fcc Cu Σ13 (431)[-111] symmetric tilt grain boundary containing Pd, one solute per 0.98 nm² of boundary area by RPBE (remark: only its sign in r2SCAN was checked against measurements) → Rice-Wang embrittlement energy per solute atom, signed negative for embrittlers and positive for cohesion enhancers, solute at its lowest-energy site on either fracture surface 0.14 eV
Bi in bcc Mo at the Σ = 3 symmetric tilt boundary, GB plane (112), rotation axis [1-10], one solute per 0.73 nm² of boundary area by r2SCAN (remark: only its sign was checked against measurements) → Rice-Wang embrittlement energy per solute atom, signed negative for embrittlers and positive for cohesion enhancers, solute at its lowest-energy site on either fracture surface -4.05 eV, change in work of separation per area, solute in the most favourable surface site on either side of the fracture -0.89 J/m²
Ru at the coincidence interface of Ir(111) with N-terminated WC-type TaN(0001), one solute atom per 1.02 nm², matched at 16:13 surface cells, rotated by 13.9°, TaN strained by 2.7% and 2.7% by r2SCAN (remark: this method missed its lab check; an idealized interface, with no sites tried inside the TaN; the fracture surfaces are metastable) → Rice-Wang strengthening energy per solute atom (positive = strengthening, negative = embrittling), solute remaining on the Ir surface 0.00 eV, change in work of separation per unit area (solute on the Ir fracture surface) 0.00 J/m²
O substituting for N at the (10-12) twin boundary in WC-type TaN, one solute atom per 0.69 nm² by r2SCAN (remark: not checked against measurements) → Rice-Wang embrittlement energy per solute atom, signed negative for embrittlers and positive for cohesion enhancers, solute at its lowest-energy site on either fracture surface -1.36 eV, change in work of separation per area, solute in the most favourable surface site on either side of the fracture -0.32 J/m², segregation energy at the free surface for the solute in its preferred site on either fracture surface, zero at a substitutional site in bulk TaN (negative = segregates) -2.63 eV
interfacial Zr at coincident Cu(111)/Ti(0001), Γ = 1/0.66 atoms/nm², 4:3 interface supercell, twisted by 30°, Ti lattice strained -0.6% and -0.6% by r2SCAN (remark: this method missed its lab check; an idealized interface, with no sites tried inside the Ti; the conductor would break within itself first) → Rice-Wang strengthening energy per solute atom (positive = strengthening, negative = embrittling), solute remaining on the Cu surface -0.25 eV, change in work of separation per unit area (solute on the Cu fracture surface) -0.06 J/m²
Zr atom at the [1-100]-axis symmetric tilt grain boundary on the (11-24) plane of hcp Ru, one solute per 0.65 nm² of boundary area by PBEsol (remark: only its sign in r2SCAN was checked against measurements) → Rice-Wang embrittlement energy per solute atom, signed negative for embrittlers and positive for cohesion enhancers, solute at its lowest-energy site on either fracture surface -0.94 eV
Hf at the coincidence interface of Ru(0001) with β-Si₃N₄(0001), one solute atom per 1.58 nm², with Si₃N₄ strained 2.6% and 2.6% to fit a 25:3 surface-cell match at 30° rotation by RPBE (remark: the same calculation in r2SCAN missed its lab check; an idealized interface, with no sites tried inside the Si3N4; the fracture surfaces are metastable) → Rice-Wang strengthening energy per solute atom (positive = strengthening, negative = embrittling), solute remaining on the Ru surface 0.42 eV
Sn solute at the Ru(0001)∥bcc-Ta(110) CSL interface, Γ = 1/0.76 atoms/nm², 6:5 interface supercell, twisted by 19.5°, Ta lattice strained 0.2% and -1.8% by PBEsol (remark: the same calculation in r2SCAN missed its lab check; an idealized interface, with no sites tried inside the Ta; the conductor would break within itself first) → Rice-Wang strengthening energy per solute atom (positive = strengthening, negative = embrittling), solute remaining on the Ta surface -1.07 eV
Cu substituting for Ni at the (111) twin boundary in MnP-type NiSi, one solute atom per 1.14 nm² by PBEsol (remark: not checked against measurements; the cut leaves faces that lie above the crystal's plain ones) → Rice-Wang embrittlement energy per solute atom, signed negative for embrittlers and positive for cohesion enhancers, solute at its lowest-energy site on either fracture surface -0.47 eV
Ti substituting for Mo at the coincidence interface of tetragonal MoSi₂(110) with Si-terminated 3C-SiC(111), one solute atom per 0.71 nm², with SiC strained -2% and -2.3% to fit a 4:9 surface-cell match at 0.1° rotation by r2SCAN (remark: this method missed its lab check; an idealized interface, with no sites tried inside the SiC; includes a transfer of charge that parted faces wouldn't have) → solute-induced change in the work of separation per solute atom in the Rice-Wang model, solute on the SiC side after fracture (negative = embrittling) 1.92 eV, solute effect on work of separation, ΔW_sep per unit area, solute on the SiC cleavage surface 0.43 J/m²
interstitial hydrogen (H) at the coincident interface between Ti(0001) and tetragonal MoSi₂(110), Γ = 1/0.71 atoms/nm², 4:9 interface supercell, twisted by 0.1°, Ti lattice strained 2.8% and 2.5% by RPBE (remark: the same calculation in r2SCAN missed its lab check; an idealized interface, with no sites tried inside the Ti; the conductor would break within itself first) → Rice-Wang strengthening energy per solute atom (positive = strengthening, negative = embrittling), solute remaining on the Ti surface -0.50 eV
Ru-for-Ti substitutional defect at the coincidence heterointerface between C54 TiSi₂(001) and two stacked graphene sheets, solute coverage 1 atom/0.59 nm², coincidence of 1:4 surface cells, twist angle 0.1°, in-plane strain in graphene of -2.8% and -3.4%, axes ordered a < b < c by RPBE+D4 (remark: the same calculation in r2SCAN missed its lab check; an idealized interface, with no sites tried inside the graphene; the fracture surfaces are metastable) → solute-induced change in the work of separation per solute atom in the Rice-Wang model, solute on the TiSi₂ side after fracture (negative = embrittling) -0.20 eV
In at the coincidence interface of Rh(111) with Ti-terminated TiN(111), one solute atom per 1.00 nm², matched at 16:13 surface cells, rotated by 13.9°, TiN strained by -0.4% and -0.4% by RPBE (remark: the same calculation in r2SCAN missed its lab check; an idealized interface, with no sites tried inside the TiN; the conductor would break within itself first) → solute-induced change in the work of separation per solute atom in the Rice-Wang model, solute on the TiN side after fracture (negative = embrittling) -0.06 eV
interfacial La at coincident Cu(111)/Ru(0001), Γ = 1/0.72 atoms/nm², 13:12 interface supercell, twisted by 16.1°, Ru lattice strained -2.7% and -2.7% by RPBE (remark: the same calculation in r2SCAN missed its lab check; an idealized interface, with no sites tried inside the Ru; the conductor would break within itself first) → Rice-Wang strengthening energy per solute atom (positive = strengthening, negative = embrittling), solute remaining on the Cu surface -1.29 eV
nickel impurity at the CSL Σ3 (111)[1-10] symmetric tilt boundary in face-centred cubic aluminum, one solute per 0.83 nm² of boundary area by RPBE (remark: only its sign in r2SCAN was checked against measurements; may depend on the cell's size) → change in ideal work of separation per segregant atom, Rice-Wang thermodynamic model, segregant remaining at its as-fractured site (negative if embrittling) 0.22 eV
Sn substituting for Ir at the Σ5 (310)[001] symmetric tilt grain boundary in CsCl-type IrAl, one solute atom per 0.85 nm² by RPBE (remark: not checked against measurements) → Rice-Wang embrittlement energy per solute atom, signed negative for embrittlers and positive for cohesion enhancers, solute at its lowest-energy site on either fracture surface -2.45 eV